Task: estimate the GLLB-SC result for Rb2S3 (space group Cmc2_1).
Answer: calculated bandgap 2.82 eV

Task: estimate the GGA-PBEsol result for VCo2NiSi2 (space group P2_1/m).
Answer: V/N 11.2 Å³/atom

Task: estimate the GGA-PBEsol result for NiCdO4 (space group Imma).
Answer: cell length a 5.187 Å, cell parameter along the b axis 7.122 Å, lattice constant c 9.525 Å, density 4.438 g/cm³, ⟨dNN⟩ 1.740 Å and shortest Ni–neighbor distance in the first coordination shell 1.838 Å

Q: What does MACE-MPA-0 (machine-learned potential) give for NbTa2C3 (space group P-3m1)?
A: The enthalpy of formation is -0.61 eV/atom.